crystal & space group & system & theory & remark & result \\
\hline
dried a-SiO$_{2}$ with strained, exposed Si atoms and 1.4 free OH groups per nm² & - & surface Si atom (bonded to 4 O, and to S of the adsorbate; 1.5 Å below the adsorbate-free surface's top heavy atom) beside intact adsorbed H2S, adsorbed at an areal density of 0.69/nm² & r2SCAN on r2SCAN+rVV10 geometries & one small patch, and a learned potential made the glass; the surface is metastable, as it has a lower form & Bader effective charge of silicon in the ground state 3.16 e; atoms-in-molecules (AIM) charge on Si with the core vacancy present and its charge counted 3.10 e \\
bare Si(100), with buckled dimers (p(2×2)) & - & Si atom (bonded to 3 C and N) of intact adsorbed SiMe3(NMe2), coverage 0.85 per nm² & r2SCAN on r2SCAN+rVV10 geometries & - & Bader effective charge of silicon in the ground state 2.82 e; atoms-in-molecules (AIM) charge on Si with the core vacancy present and its charge counted 1.95 e; adsorbate's uptake of Bader electrons in response to core ionisation (overstates the charge transfer) 0.17 \\
β-Si$_{3}$N$_{4}$ & P6$_{3}$/m & Mg$_{Si}$–O$_{N}$ complex, defect charge -1, at the N position coordinated by 3 silicon atoms at 1.73 Å & r2SCAN & - & average Bader charge of 2 Si atoms 3.1 Å from the defect center 3.09 e; average Bader charge of 2 N atoms 3.4 Å from the defect center -2.32 e; Bader atomic charge at a single Si site (distance to defect centre: 3.5 Å) 3.09 e; Bader atomic charge at a single N site (distance to defect centre: 3.6 Å) -2.32 e; average Bader charge of 2 Si atoms 3.7 Å from the defect center 3.08 e \\